Q: What does r2SCAN molecular dynamics give for the recoil ejection of HfCl from the surface of chlorinated m-HfO2(-111) with 2.3 on-top Cl and 6.9 bridge-site Cl per nm² (HfCl (bridging ligands included) given a 15.58 eV kick normal to and out of the surface, 6 Hf-O, 1 Hf-Cl and 1 Cl-Hf bonds to the surface, Hf lying 2.88 Å below the top atom, 1.31 nm² lateral cell, 0 K, one MD run, desorbing fragment = kicked atoms with retained ligands, minus any that broke loose) (remark: may be off, as the trajectory didn't conserve energy well)?
A: The magnetic moment within the departing fragment's atomic spheres (at 344.68 fs) is 0.00 μB and the magnetic moment within the departing fragment's atomic spheres (at 392.68 fs) is 0.03 μB.